{"formula": "NP-LaPdSn", "xc": "GGA-PBEsol", "net magnetic moment μ [μB/atom]": 0.00}
{"formula": "NaCl-type SnAs", "xc": "GGA-PBEsol", "mean atomic volume [Å³ per atom]": 23.3}
{"formula": "Al2 P4 Sn1 Zn1", "sg": "I-42m", "case": "temperature: 300, grain: 20, mass of: Al, mass: 69.7", "xc": "Boltzmann equation in r2SCAN, with Al's mass set to 69.7", "mean phonon thermal conductivity κ_ph for 20 nm grains at 300 K from the Boltzmann transport equation with r2SCAN force constants and an altered mass for one atomic species [W/(m K)]": 4.65}
{"formula": "Au1 Li3 Tl2", "sg": "P3m1", "xc": "r²SCAN", "calculated density [g/cm³]": 9.03, "decomposition energy (negative if stable) [meV atom⁻¹]": 65, "E_coh [eV atom⁻¹]": 2.34, "D(E_F) [per eV per atom]": 0.29}